* HF-assisted hydrolysis of the Si–H bond of the silicon cluster model SiH(SiH3)2-H in aqueous solution, 3 further explicit waters, etchant at 1 mol/L, associative path: LC-ωPBE-D3(BJ)/SMD//B3LYP-D4 (remark: this method missed its lab check; in ωB97M-V/SMD it lies below a neighboring minimum, so is no barrier from that side) free energy of the second transition state (Si–H bond breaking and hydrogen transfer) with respect to the isolated reactants at 25 °C 120.7 kJ/mol
* aqueous acidic Si–N hydrolysis in a silicon nitride cluster model (ring Si(NH2)2NH(SiH2NH), site Si(NH2)2-NH, acid H3O⁺), 3 further explicit waters, etchant at 1 mol/L, associative path: r2SCAN-D4/SMD//B3LYP-D4 (remark: this method missed its lab check; in ωB97M-V/SMD it lies below a neighboring minimum, so is no barrier from that side) Gibbs free energy of the second transition state (H transfer) relative to the separated reactants at 25 °C -25.4 kJ/mol, Gibbs free energy of TS3 (2 H transfers) relative to the separated reactants at 25 °C -28.0 kJ/mol
* aqueous cleavage of the Si-O bond of Si(OSi(OH)3)F2-OSi(OH)3 (a cluster model of SiO2) by HF with H3O⁺, 3 further explicit waters, etchant at 1 mol/L, its parts already together, associative path: ωB97M-V/C-PCM//B3LYP-D4 (remark: this method missed its lab check; in ωB97M-V/SMD it lies below a neighboring minimum, so is no barrier from that side) Gibbs free energy of the second transition state (H transfer) relative to the separated reactants at 25 °C 42.5 kJ/mol, Gibbs free energy change from the isolated reactants to transition state 3 (silicon–oxygen bond scission) at 25 °C 35.1 kJ/mol
* Si–C scission (cluster: SiF3-CH3, model for: low-k SiCOH, etchant: aq. F⁻), no further explicit waters, etchant at 1 mol/L, associative path: DLPNO-CCSD(T)/CBS//B3LYP-D4 plus ωB97M-V/SMD solvation (remark: this method missed its lab check; no saddle was found, so a constrained structure stands in for it; with so few waters the separated reactants lie too high, so the etchant seems too reactive) Gibbs energy of the second transition state relative to the separated reactants (Si-C breaks, 25 °C) 148.3 kJ/mol
* the aqueous cleavage of the B-O bond of [B(OH)F2-OSiH3]⁻ (a cluster model of borosilicate glass) by water, 3 further explicit waters, in pure water, dissociative path: r2SCAN-D4/SMD//B3LYP-D4 (remark: this method missed its lab check; no saddle was found, so a constrained structure stands in for it; in ωB97M-V/SMD it lies below a neighboring minimum, so is no barrier from that side) ΔG(separated reactants → transition state 2) for forming the B–O bond at 25 °C 74.3 kJ/mol
* the aqueous oxidation of the Ge-Ge bond of GeF3-GeH3 (a cluster model of germanium) by H2O2, 3 further explicit waters, etchant at 1 mol/L, multistep oxidation: PBE0-D3(BJ)/SMD//B3LYP-D4 (remark: this method missed its lab check; the vibrations don't confirm a saddle) relative free energy ΔG of transition state 2 (Ge–O bond making accompanied by 2 H transfers) at 25 °C with the separated reactants taken as zero 66.0 kJ/mol
* aqueous cleavage of the Si-Si bond of SiF-Si at a corner of a ten-atom cage cut from silicon and capped with H, as on a (111) face (a cluster model of silicon) by F⁻, 3 further explicit waters, etchant at 1 mol/L, associative path: LC-ωPBE-D3(BJ)/SMD//B3LYP-D4 (remark: this method missed its lab check; no saddle was found, so a constrained structure stands in for it) Gibbs energy change from the separated reactants to transition state 2 (Si–Si bond scission) at 25 °C 96.2 kJ/mol, Gibbs energy ΔG of transition state 3 (silicon–oxygen bond formation) at 25 °C with respect to the reactants at infinite separation 103.5 kJ/mol
* Ge–O bond cleavage in Ge(OH)3-OSiH3 (a cluster model of SiGe oxide) by HF in aqueous solution, 3 further explicit waters, etchant at 1 mol/L, associative path: PBE0-D3(BJ)/SMD//B3LYP-D4 (remark: this method missed its lab check; in ωB97M-V/SMD it lies below a neighboring minimum, so is no barrier from that side) Gibbs free energy of the second transition state (H transfer) relative to the separated reactants at 25 °C 21.3 kJ/mol
* breaking of the Si-O bond of Si(OH)3-OH with HF as the aqueous etchant, 3 further explicit waters, etchant at 1 mol/L, associative path: LC-ωPBE-D3(BJ)/SMD//B3LYP-D4 (remark: this method missed its lab check; in ωB97M-V/SMD it lies below a neighboring minimum, so is no barrier from that side) Gibbs free energy of the second transition state (H transfer) relative to the separated reactants at 25 °C 31.6 kJ/mol
* the aqueous cleavage of the Si-Ge bond of Si(OSiH3)(GeH3)2-GeH3 (a cluster model of SiGe under its native oxide) by HF2⁻, 3 further explicit waters, etchant at 1 mol/L, associative path: PBE0-D3(BJ)/SMD//B3LYP-D4 (remark: this method missed its lab check; no saddle was found, so a constrained structure stands in for it) Gibbs energy of the Si–Ge cleavage transition state (TS2) at 25 °C measured from the reactants at infinite separation 71.8 kJ/mol
* aqueous-phase rupture of the Si–Ge linkage in SiH2(GeH3)-GeH3, a cluster mimicking SiGe, by HF2⁻ in the presence of NH4⁺, 3 further explicit waters, etchant at 1 mol/L, its parts already together, associative path: LC-ωPBE-D3(BJ)/SMD//B3LYP-D4 (remark: this method missed its lab check; no saddle was found, so a constrained structure stands in for it; in ωB97M-V/SMD it lies below a neighboring minimum, so is no barrier from that side) Gibbs energy of the Si–Ge cleavage transition state (TS2) at 25 °C measured from the reactants at infinite separation 99.9 kJ/mol
* aqueous cleavage of the Al-O bond of Al(OH)2(H2O)-OAl(OH)2(H2O) (a cluster model of Al2O3) by oxalic acid, 3 further explicit waters, etchant at 1 mol/L, a path on which the metal first binds the new group: PBE0-D3(BJ)/SMD//B3LYP-D4 (remark: this method missed its lab check; no saddle was found, so a constrained structure stands in for it; includes the metal's uptake of water; the metal may hold too few waters; forms with a further bridge, which can be much lower, were left out) ΔG(separated reactants → transition state 2) for forming the Al–O bond at 25 °C -22.6 kJ/mol